{"compound": "tetragonal CGeSi₂", "space_group": "I4̄2d", "system": "(001) biaxial strain, ε = -1%", "method": "PBEsol", "minimum optical phonon frequency ω_min at the Γ point (imaginary modes negative) [cm-1]": 145.9}
{"compound": "Al3NAsSb", "space_group": "P3m1", "method": "PBEsol", "remark": "doubtful: the cell is unstable against strain in DFT", "modulus of rigidity (Hill average) [GPa]": 21.88, "VRH-averaged elastic modulus E [GPa]": 59.21, "elastic constant C11 [GPa]": 80.86, "elastic constant C12 [GPa]": 49.91, "elastic constant C13 [GPa]": 50.84, "elastic constant C33 [GPa]": 171.4}
{"compound": "trigonal Al₅GaP₆", "space_group": "P31m", "method": "GFN1-xTB (tight binding)", "average volume per atom [A^3/atom]": 22}
{"compound": "rhombohedral CaO₆Ru₂Ti", "space_group": "R32", "method": "PBE", "density of states within about 0.2 eV of the Fermi energy [states/eV per atom]": 0.601, "spin polarization near the Fermi level [%]": -41.13, "max. atomic spin moment ms [Bohr magnetons]": 0.687}
{"compound": "monoclinic Mn₅O₈", "space_group": "C2/m", "method": "PBEsol", "formation energy from the elements [eV atom⁻¹]": -1.7}
{"compound": "hexagonal NiSe", "system": "(112̄0) biaxial strain, ε = +1%", "method": "PBE", "density of states within about 0.2 eV of the Fermi energy [states/eV per atom]": 0.598}
{"compound": "InGa2As3", "space_group": "Imm2", "system": "-0.5% biaxial strain in the (010) plane", "method": "GFN1-xTB (tight binding)", "strain-induced change in total energy [meV/atom]": 0.396, "mean in-plane stress σ∥ (positive = tensile) [GPa]": -0.521}
{"compound": "tetragonal HfO₈Si₂Zr", "space_group": "I4̄m2", "system": "(001) biaxial strain, ε = -3%", "method": "PBEsol", "mean in-plane stress σ∥ (positive = tensile) [GPa]": -13.70}
{"compound": "LaYSc2O6", "space_group": "P-3m1", "method": "PBE", "formation energy from the elements [eV atom⁻¹]": -3.5}
{"compound": "tetragonal CdGaMg", "space_group": "I4̄m2", "method": "SevenNet-0 (machine-learned potential)", "minimum optical phonon frequency ω_min at the Γ point (imaginary modes negative) [cm-1]": 52.97}
{"compound": "rhombohedral C₂SiZr", "space_group": "R3m", "method": "PET-OMat-S (machine-learned potential)", "minimum optical phonon frequency ω_min at the Γ point (imaginary modes negative) [cm-1]": 137.8}
{"compound": "trigonal C₂Ge₂Nb₃Sn", "space_group": "P3m1", "method": "PET-OMAD-S (machine-learned potential)", "remark": "without LO-TO splitting", "ω_max(Γ) [cm-1]": 664}
{"compound": "trigonal HfSSe", "space_group": "P3m1", "system": "(0001) biaxial strain, ε = +3%", "method": "r²SCAN+D3(BJ)", "average volume per atom [A^3/atom]": 25}
{"compound": "trigonal SSe₃Sn₂", "space_group": "P3m1", "system": "(0001) biaxial strain, ε = +2%", "method": "PET-OMat-S+D3(BJ) (machine-learned potential)", "strain-induced change in total energy [meV/atom]": 5.625, "mean in-plane stress σ∥ (positive = tensile) [GPa]": 1.824}
{"compound": "CrOBr", "system": "sheet", "method": "optB86b-vdW", "CBM effective mass [m0]": 0.92}
{"compound": "LaLuO3", "space_group": "P-3m1", "method": "PBE", "mh* (harmonic average over directions) [m0]": 3.746}